First-principles data

Crystal & Symmetry & Case & Method & Remark & Result \\
\hline
Ti₄TaW₁₃ & P3m1 & closely spaced impurity pair & r2SCAN meta-GGA & - & mean density of states in a window of roughly ±0.4 eV centred on E_F 0.751 states/eV per atom \\
Cr₂HfZrN₄ & R3m & - & DFT (PBEsol) & - & mean density of states in a window of roughly ±0.4 eV centred on E_F 0.330 states/eV per atom; degree of spin polarisation around E_F -8.47 %; maximum site-projected spin moment 2.197 μB \\
Mn₃Fe₈Si₅ & Pm3̄m & - & optB86b-vdW & - & mean density of states in a window of roughly ±0.4 eV centred on E_F 0.678 states/eV per atom; degree of spin polarisation around E_F 78.07 %; maximum site-projected spin moment 2.518 μB \\
ZrNbNi2Ge4 & P4mm & - & r2SCAN meta-GGA & - & mean density of states in a window of roughly ±0.4 eV centred on E_F 0.445 states/eV per atom; degree of spin polarisation around E_F -14.29 %; maximum site-projected spin moment 0.506 μB \\
fct CoPt & - & Mn atom occupying a Co lattice site, 6.25% Mn substitution & DFT (PBEsol) & - & mean density of states in a window of roughly ±0.4 eV centred on E_F 1.173 states/eV per atom; degree of spin polarisation around E_F -48.37 %; net spin magnetisation per cell 37.25 μB; maximum site-projected spin moment 3.358 μB \\
K₂TaBr₄I₂ & I4/mmm & - & DFT (PBEsol) & - & mean density of states in a window of roughly ±0.4 eV centred on E_F 0.669 states/eV per atom \\
C15 TiCr₂ & - & Ag atom occupying a Ti lattice site, 25% Ag substitution & HSE06 hybrid DFT & - & mean density of states in a window of roughly ±0.4 eV centred on E_F 0.631 states/eV per atom \\
Y6Sb2As3Te & P-1 & Mn substituting for Sb, 1 in 6 & HSE06 hybrid DFT & - & mean density of states in a window of roughly ±0.4 eV centred on E_F 0.266 states/eV per atom; degree of spin polarisation around E_F -5.37 %; net spin magnetisation per cell 4.01 μB; maximum site-projected spin moment 4.321 μB \\
CaPdIn & P31m & Pt atom occupying a Pd lattice site (next to 3 Ca and 6 In), 1 of 9 replaced & HSEsol & - & mean density of states in a window of roughly ±0.4 eV centred on E_F 0.398 states/eV per atom \\
Nb₅Rh & P2/m & - & DFT-LDA & - & mean density of states in a window of roughly ±0.4 eV centred on E_F 0.877 states/eV per atom \\
B1 yttrium monosulphide & - & Se atom occupying a S lattice site, 6.25% Se substitution & HSE06 hybrid DFT & - & mean density of states in a window of roughly ±0.4 eV centred on E_F 0.404 states/eV per atom \\
Zr5Al3N & P63/mcm & - & HSE12 & - & mean density of states in a window of roughly ±0.4 eV centred on E_F 0.425 states/eV per atom \\
Pt6Pd4Si5 & C2 & - & DFT (PBEsol) & - & mean density of states in a window of roughly ±0.4 eV centred on E_F 0.330 states/eV per atom \\
PdCuIn₄ & I422 & Au atom occupying a Pd lattice site, 25% Au substitution & HSE06 hybrid DFT & - & mean density of states in a window of roughly ±0.4 eV centred on E_F 0.337 states/eV per atom \\
Nb₃MoN₄ & P6̄m2 & neutral N vacancy (next to 6 Nb), supercell size: 32 atoms & DFT (PBEsol) & - & mean density of states in a window of roughly ±0.4 eV centred on E_F 0.429 states/eV per atom \\
Ca2Pt3CuAs4 & P-4m2 & neutral As vacancy (site 1 of 3), 30-atom cell & r2SCAN meta-GGA & - & mean density of states in a window of roughly ±0.4 eV centred on E_F 0.386 states/eV per atom \\
Rh₂Al₂Ge & C2/m & - & vdW-DF-cx & - & mean density of states in a window of roughly ±0.4 eV centred on E_F 0.428 states/eV per atom \\
Pd6AgBi & P4/mmm & neutral Bi vacancy, 32-atom cell & r2SCAN meta-GGA & - & mean density of states in a window of roughly ±0.4 eV centred on E_F 0.847 states/eV per atom \\
Nb₅Pd₄As₄ & I4/m & - & DFT (PBEsol) & - & mean density of states in a window of roughly ±0.4 eV centred on E_F 0.508 states/eV per atom \\
Ag5In3 & P3m1 & Pt substituting for Ag (site 3 of 5), 1 in 20 & DFT (PBEsol) & - & mean density of states in a window of roughly ±0.4 eV centred on E_F 0.338 states/eV per atom \\
In₄SbSe₃ & I4/mmm & - & MS1 & - & mean density of states in a window of roughly ±0.4 eV centred on E_F 0.326 states/eV per atom \\
TiMo₃Ge₇Si & Pm & neutral antisite Ti on the Mo sublattice (site 3 of 3), supercell size: 24 atoms & DFT (PBEsol) & - & mean density of states in a window of roughly ±0.4 eV centred on E_F 0.470 states/eV per atom \\
CaNb₃O₆ & Immm & Cl atom occupying an O lattice site (site 3 of 3), 1 of 24 replaced & WC & - & mean density of states in a window of roughly ±0.4 eV centred on E_F 0.378 states/eV per atom \\
TaNi₉Sb₂ & P4/mmm & W atom occupying a Ta lattice site, 1 of 4 replaced & optB88-vdW & - & mean density of states in a window of roughly ±0.4 eV centred on E_F 0.717 states/eV per atom \\
trivanadium tetrasulfide & P6₃/m & O atom occupying a S lattice site (6-fold site), 1 of 16 replaced & r2SCAN meta-GGA & - & mean density of states in a window of roughly ±0.4 eV centred on E_F 0.544 states/eV per atom \\
LaCuO₃ & R3̄c & Te atom occupying a Cu lattice site, 1 of 8 replaced & r2SCAN+SOC & - & mean density of states in a window of roughly ±0.4 eV centred on E_F 0.249 states/eV per atom \\
YPdSn & P31m & neutral Sn vacancy, supercell size: 27 atoms & HSE06 hybrid DFT & - & mean density of states in a window of roughly ±0.4 eV centred on E_F 0.385 states/eV per atom \\
Ba₂CuTeO₆ & I4/mmm & - & DFT (PBEsol) & doubtful: the moment doesn't fit the electron count, so bands are partly filled on this k-mesh & mean density of states in a window of roughly ±0.4 eV centred on E_F 0.243 states/eV per atom; maximum site-projected spin moment 0.583 μB \\
HfZrAsP & P-6m2 & - & DFT (PBEsol) & - & mean density of states in a window of roughly ±0.4 eV centred on E_F 0.269 states/eV per atom \\
La₂Mo₂O₇ & I4₁/amd & - & HSE06 hybrid DFT & doubtful: the run may have ended in a false, metastable or unconverged electronic or spin state & mean density of states in a window of roughly ±0.4 eV centred on E_F 0.129 states/eV per atom \\
HfZr₄CN₄ & I4mm & As atom occupying a N lattice site (site 2 of 4), 1 of 20 replaced & HSEsol & - & mean density of states in a window of roughly ±0.4 eV centred on E_F 0.231 states/eV per atom \\
YAu₂Al₄Si & P4/nmm & Pt atom occupying an Au lattice site (5-fold site), 1 of 8 replaced & DFT (PBEsol) & - & mean density of states in a window of roughly ±0.4 eV centred on E_F 0.244 states/eV per atom \\